Simulation summary

1. PbSnTe2 (R3m), interstitial H, in the growth that favours it most: r2SCAN+rVV10 with HSE06 band edges (remark: further charges may be stable) ΔEf(q = +1) with the Fermi energy at the VBM 1.67 eV, ΔEf(q = -1) with the Fermi energy at the VBM 1.22 eV